{"compound": "NiCaSb", "space_group": "Pnma", "method": "r²SCAN", "ΔHf [eV per atom]": -0.73}
{"compound": "LiMgPdSb", "space_group": "F-43m", "method": "PBE", "ΔHf [eV per atom]": -0.47}